DFT results

Hf1 O6 Si2 in C2/c, tin dopant on a silicon site (Sn_Si), 12.5% Sn-doped by HSE06 hybrid DFT => calculated maximum bandgap in the neighbourhood of the Fermi energy 6.260 eV, calculated electronic gap between occupied and empty levels 6.260 eV
cadmium cyanamide (CdCN2) in R-3m by HSE06 hybrid DFT => calculated maximum bandgap in the neighbourhood of the Fermi energy 3.648 eV, calculated electronic gap between occupied and empty levels 3.648 eV
Al1 I1 Se1 in C2/m by HSE06+D3(BJ) => calculated maximum bandgap in the neighbourhood of the Fermi energy 2.735 eV, calculated electronic gap between occupied and empty levels 2.735 eV
Cl6 Ge1 K2 in I4/m, neutral interstitial hydrogen (H_i), supercell of 36 atoms by r2SCANh (remark: doubtful: the result may have an error that comes from the set-up or the analysis) => calculated maximum bandgap in the neighbourhood of the Fermi energy 2.009 eV